We ran r2SCAN meta-GGA on LiScP2O7 (space group P21) (remark: without LO-TO splitting) and found that its top zone-centre optical mode is 1215 cm^-1.
We ran r2SCAN meta-GGA on LaRh₂O₆ (space group No. 162) (remark: may be too low, without LO-TO splitting) and found that its phonon cut-off frequency ν_max is 666 cm^-1.
We ran r2SCAN+U on Mg₂VO₃ (space group No. 71) (at T = 600 K) and found that its median mean free path of heat carriers is 21 nm, its median group velocity of heat-carrying phonons is 5.0 km/s and its median phonon scattering time for heat-carrying modes is 4.1 ps.
When trigermanium tetranitride (space group No. 220) is calculated with r2SCAN meta-GGA, the average Ge vibrational frequency ωav is 286 cm^-1 and the average N vibrational frequency ωav is 618 cm^-1.
We ran HSE06 hybrid DFT on the Al 2p3/2 XPS peak of YAl₃N₄ (space group No. 8) and found that its binding energy below the valence band edge is 71.46 eV.
Experiment gives NiBr2 (R-3m) a formation enthalpy of -50.7 kcal/mol (298 K). When NiBr2 (space group R-3m) is calculated with r2SCAN+U+rVV10, the E_f is -0.7 eV per atom.
When Mn₂VF₆ (space group No. 136) is calculated with r2SCAN+U, the per-axis rms displacement of Mn atoms from equilibrium at 298 K is 0.091 angstrom, the per-axis rms displacement of V atoms from equilibrium at 298 K is 0.082 angstrom and the per-axis rms displacement of F atoms from equilibrium at 298 K is 0.117 angstrom.
We ran r2SCAN meta-GGA on LaPdP (space group No. 194) and found that its plasma energy ħω_p is 1.7 eV, its root-mean-square Fermi velocity is 0.40 ×10⁶ m/s, its DOS at EF summed over both spin channels is 0.15 per eV per atom, its λ is 0.16, its transport EPC parameter is 0.17 and its phonon energy at which the cumulative transport electron-phonon coupling reaches half its total is 18 meV.
When Ba5Ru2O10 (space group C2221) is calculated with r2SCAN meta-GGA, the average Ba vibrational frequency ωav is 98 cm^-1, the average Ru vibrational frequency ωav is 253 cm^-1 and the average O vibrational frequency ωav is 363 cm^-1.
When tetragonal lanthanum orthovanadate (space group No. 141) is calculated with r2SCAN meta-GGA, the mean La on-site force constant is 191 N/m, the mean V on-site force constant is 804 N/m and the mean O on-site force constant is 225 N/m.
When lanthanum(III) molybdate (space group No. 15) is calculated with r2SCAN meta-GGA, the vibrational frequency with the highest IR intensity is 810 cm^-1, the infrared intensity IIR of the strongest IR-active phonon is 2653 km/mol, the total integrated IR intensity is 15302 km/mol and the maximum polar-mode LO frequency ωLO is 952 cm^-1.
When delafossite AgScO₂ is calculated with r2SCAN meta-GGA, the Fröhlich α (electrons) is 1.24, the electron polaron binding energy Ep is 88 meV, the effective mass of the electron polaron is 0.80 mₑ, the Fröhlich polaron coupling constant for holes is 1.63, the polaronic binding energy of a hole is 117 meV and the mean energy of the longitudinal polar phonons is 70 meV.